Calculated properties

Compound & Symmetry & Case & Theory & Density of states within about 0.2 eV of the Fermi level [states/eV per atom] & Mean Fermi velocity [10⁵ m/s] & Spin polarisation near the Fermi level [%] & Largest spin moment on one atom [μB] \\
\hline
CuCo & P3m1 & at 2 GPa & LDA & 0.709 & 3.740 & -50.78 & 1.518 \\